{"compound": "CaEuGeAs2", "space_group": "Cm", "method": "DFT-HSE06", "largest atomic spin magnetic moment [μB]": 6.705}
{"compound": "Sc2Au3Ag", "space_group": "#99", "system": "(110)-oriented surface, 5.0 Å thick layer", "method": "DFT-HSE06", "DOS near EF (about ±0.2 eV) [states/eV per atom]": 0.525}
{"compound": "Ba4Bi2S", "space_group": "#139", "method": "DFT-r2SCAN", "electron effective mass m* [m_e]": 0.30}
{"compound": "Hf2Ni2AlSb", "space_group": "#43", "system": "Zr_Hf defect, site fraction 1/8", "method": "vdW-DF3-opt2", "substitutional energy [eV]": -0.16}
{"compound": "Ta6Nb6PdPt3", "space_group": "R3", "method": "DFT-r2SCAN", "ΔHf [eV per atom]": -0.39}
{"compound": "hexagonal hafnium diboride", "system": "W_Hf defect, site fraction 1/8", "method": "DFT-PBEsol", "DOS near EF (about ±0.4 eV) [states/eV per atom]": 0.162}
{"compound": "HfZr2Ti5N4", "space_group": "Pmm2", "system": "Nb substituting for Ti (site 4 of 4), 1 in 15", "method": "DFT-PBEsol", "DOS near EF (about ±0.4 eV) [states/eV per atom]": 0.517}
{"compound": "NbPt3Al2", "space_group": "#123", "system": "(101)-oriented surface, 5.5 Å thick layer", "method": "DFT-r2SCAN", "specific surface energy [J m-2]": 1.57}
{"compound": "Y2CuAs2", "space_group": "#194", "system": "(11-20)-oriented surface, 8.1 Å thick layer", "method": "DFT-PBEsol", "specific surface energy [J m-2]": 1.48}
{"compound": "Y3Au2Al3", "space_group": "#157", "system": "Cd_Au defect, site fraction 1/6", "method": "OFR2", "remark": "doubtful: it includes the strain energy of another functional's geometry", "substitutional energy [eV]": 1.41}
{"compound": "Ca2IrZn6", "space_group": "#164", "system": "(0001)-oriented surface, 17.9 Å thick layer", "method": "DFT-PBEsol", "specific surface energy [J m-2]": 1.06}
{"compound": "Al4B2N2AsP3", "space_group": "P1", "method": "DFT-HSE06", "volume [Å³ per atom]": 14.1}